Formula  Symmetry  System  Functional  Remark  Closest tin–tellurium distance, charge state 0 [angstrom]  off-centre displacement of the Sn atom at charge 0 [angstrom]
rhombohedral Bi2Te3  R-3m, no. 166  Sn substituting for Te, 6c site, 3 Bi and 2 Te neighbors at an average distance of 3.36 Å  DD-RSH-CAM  this charge state isn't settled  2.98  0.54